Formula  System  Theory  Remark  Core-level Ga 2p binding-energy shift (relative to its element's mean in the defect-free film) [eV]
amorphous InGaZnO4 (cooled at 3 K/ps)  Ga atom (with a share of the trapped electrons; neighbours O at 1.94, 1.98, 2.07 and 2.25 Å; nearest metal Zn at 2.53 Å; 1.91 Å from the defect) at an O vacancy holding one H (charge -1; as H on metal; the missing O was bonded to 1 In, 1 Ga and 2 Zn; nearest metals Zn at 1.3 Å, Ga at 1.9 Å, Zn at 1.9 Å, In at 2.6 Å and Ga at 3.2 Å)  HSE06 ΔSCF on r²SCAN geometries  not checked against measurements; a learned potential made the glass; it may ionize in a larger cell; metals trap two of the electrons, and in HSE06 such forms are almost never as stable as charge +1; without the cell's charged background, about 0.2 eV higher per unit of positive charge  -0.61